DFT results

Crystal  Symmetry  Case  Method  Remark  top zone-centre optical mode [cm^-1]
PdSi₂  Fm3̄m, cubic  on the lattice of NiSi2  PET-OMat-S (machine-learned potential)  without LO-TO splitting  367
TiVB₂  Amm2, orthorhombic  at 10 GPa  PET-OMat-S (machine-learned potential)  without LO-TO splitting  808
RhTiAs  F4̄3m, cubic  -  DFT-LDA  without LO-TO splitting  265
Mg2TaPt3  P4/mmm  -  MACE-MPA-0 (machine-learned potential)  without LO-TO splitting  278